Simulation summary

According to DFT (PBE), BaWSiN₄ in I4̄ has a crystal density of 5.32 g/cm3 and a cohesion energy of 6.06 eV/atom.
According to r2SCAN meta-GGA, AmIn in P4/mmm has a crystal density of 10.15 g/cm3, a cohesion energy of 2.80 eV/atom and a DOS at EF of 1.01 per eV per atom.